First-principles data

At the HSE06 level, ordered Zn0.75Hg0.25S0.75Te0.125Se0.125 (#44) shows a largest Te–ligand distance in the first coordination shell of 2.601 Å.
At the r2SCAN+D3(BJ) level, W3ZrS6Te2 (#44) (uniaxial strain ∥ [001]: -2%) shows a largest Te–ligand distance in the first coordination shell of 2.733 Å and an average strain perpendicular to the loading direction of 0.351 %.
At the r2SCAN level, Cu2HgPbSe2Te2 (#5) (uniaxial strain ∥ [001]: -2%) shows a largest Te–ligand distance in the first coordination shell of 2.916 Å and an average strain perpendicular to the loading direction of 0.816 %.
According to r2SCAN+D3(BJ), ordered PtSSe0.5Te0.5 (#11) (pressure: 2 GPa) has a largest Te–ligand distance in the first coordination shell of 2.660 Å and a relative change in volume ΔV/V0 of -6.465 %.
According to HSE06, K2TeBr4I2 (#12) (ε_biax = -2% in the (010) plane) has a largest Te–ligand distance in the first coordination shell of 2.925 Å and a strain perpendicular to the (010) plane of 1.628 %.
At the r2SCAN+D3(BJ) level, Zr2TaS5Te (Cm) (+1% biaxial strain in the (001) plane) shows a largest Te–ligand distance in the first coordination shell of 2.904 Å and a strain perpendicular to the (001) plane of -0.559 %.
According to r2SCAN, BiSb3S3Te3 (Imm2) has a largest Te–ligand distance in the first coordination shell of 3.585 Å.
At the r2SCAN+rVV10 level, Ge2BiSc3Te8 (Pm) (+1% uniaxial strain along [010]) shows a largest Te–ligand distance in the first coordination shell of 3.364 Å and an average strain perpendicular to the loading direction of -0.273 %.
At the rVV10 level, PdTe2Br6 (P-1) (at 8 GPa) shows a largest Te–ligand distance in the first coordination shell of 2.604 Å and a relative change in volume ΔV/V0 of -23.31 %.
According to r2SCAN, HfSnS2Te2 (#74) (ε_biax = -1.2% in the (001) plane) has a largest Te–ligand distance in the first coordination shell of 2.928 Å and a strain perpendicular to the (001) plane of 1.245 %.
According to r2SCAN+D3(BJ), C8H6N2O2Te4 (#2) (ε_biax = +3% in the (010) plane) has a largest Te–ligand distance in the first coordination shell of 2.093 Å and a strain perpendicular to the (010) plane of -2.157 %.
According to r2SCAN, ordered PdTe0.5Se0.5S (#1) (ε_biax = +0.5% in the (001) plane) has a largest Te–ligand distance in the first coordination shell of 2.590 Å and a strain perpendicular to the (001) plane of -0.813 %.